Calculated properties

DFT-r2SCAN gives the (11-22) surface of Cr2MnN3 (P6322) an E_vac − EF of 3.99 eV.
r2SCAN+rVV10 predicts that the (102) surface of AgLaSb2 (P4/nmm) has an E_vac − EF of 3.87 eV.
DFT-r2SCAN predicts that the (11-20) surface of Sr3Ca2As3 (P63/mcm) has an E_vac − EF of 2.81 eV.
DFT-r2SCAN predicts that the (10-10) surface of Na3IrAu2Sn3 (P-62m) has an E_vac − EF of 3.09 eV.
DFT-r2SCAN predicts that the (100) surface of SnMn (Pnma) has an E_vac − EF of 4.45 eV.
DFT-r2SCAN predicts that the (110) surface of Ta2NiRh2Ir3 (P-4m2) (no spin) has an E_vac − EF of 4.27 eV.
r2SCAN+rVV10 predicts that the (10-10) surface of SnAu4Cu2Pd3 (R-3m) has an E_vac − EF of 4.90 eV.
DFT-r2SCAN gives the (210) surface of CsCl-type MoTa an E_vac − EF of 4.06 eV.